Within r2SCAN, the (10-1) surface of BaLa2O4 in P21/m is found to have a surface energy γ of 0.44 J/m2.
A (010) slab of monoclinic Cu₂Hg₂CdBe₃Al₂Te₁₀ in C2 was studied in r²SCAN+rVV10, where its surface energy γ equals 0.48 J/m2.
A (101̄3) slab of hexagonal AlNbO₃ in P6̄m2 was studied in r2SCAN (remark: may be polar), where its surface energy γ equals 2.06 J/m2.
A (112̄3) slab of trigonal Fe₁₂CN₂ in P312 was studied in r2SCAN, where its surface energy γ equals 2.07 J/m2.
Within r²SCAN+rVV10, a (012) slab of orthorhombic C₃F₄ in Pbcn is found to have a surface energy γ of 0.17 J/m2.
Within r²SCAN+rVV10, a (010) slab of monoclinic YAuTe₂ in Cm is found to have a surface energy γ of 0.70 J/m2.
A (112̄0) slab of rhombohedral BeMoN₂ in R3m was studied in r2SCAN, where its surface energy γ equals 2.99 J/m2.
Within r2SCAN, the (001) surface of Na2PtCuAl4Ge2 in P4/nmm is found to have a surface energy γ of 0.25 J/m2.
Within r²SCAN+rVV10, a (131̄) slab of monoclinic Cs₃BiO in Cm (remark: may be polar) is found to have a surface energy γ of 0.32 J/m2.
A (010) slab of orthorhombic Cu(NO₃)₂ (copper nitrate) in Pmc2₁ was studied in r²SCAN+U+rVV10, where its surface energy γ equals 0.13 J/m2.
A (111) slab of tetragonal LiBa₂YH₄O₂ in I4/mmm was studied in r2SCAN, where its surface energy γ equals 0.43 J/m2.
A (012̄) slab of triclinic Ge₇Si₉ in P1 was studied in r2SCAN (remark: may be polar), where its surface energy γ equals 1.40 J/m2.
The (021) surface of Tl5Cu4Sc10S20 in Cmcm was studied in r²SCAN+rVV10, where its surface energy γ equals 0.69 J/m2.
The (111) surface of NbNiB in Cmcm (no spin) was studied in r2SCAN, where its surface energy γ equals 2.67 J/m2.
The (102) surface of Ba5Ge3 in P4/ncc was studied in r2SCAN, where its surface energy γ equals 0.50 J/m2.
A (111) slab of orthorhombic Zr₂Si₃ in Pmmn was studied in PBEsol, where its surface energy γ equals 1.78 J/m2.
Within r2SCAN, a (010) slab of orthorhombic SrCa(SO₄)₂ in Pmmn is found to have a surface energy γ of 0.37 J/m2.
Within r2SCAN, a (105) slab of tetragonal SrB₂C₂ in I4/mcm (remark: may be polar) is found to have a surface energy γ of 1.44 J/m2.
Within r2SCAN, a (001) slab of monoclinic GdY₁₇FeGa₅O₃₆ in Cm is found to have a surface energy γ of 1.41 J/m2.
Within r²SCAN+rVV10, a (001) slab of tetragonal ZrTiBi in I4/mmm is found to have a surface energy γ of 1.24 J/m2.
The (01-11) surface of KSr2NF2 in P-3m1 was studied in r2SCAN, where its surface energy γ equals 0.56 J/m2.
Within r2SCAN, the (111) surface of Ba2AuAs in Fm-3m is found to have a surface energy γ of 0.50 J/m2.
A (0001) slab of hexagonal NbSe₂ (niobium diselenide) in P6₃/mmc was studied in r²SCAN+rVV10, where its surface energy γ equals 0.21 J/m2.
A (001) slab of orthorhombic germanium monosulfide was studied in r2SCAN, where its surface energy γ equals 0.20 J/m2.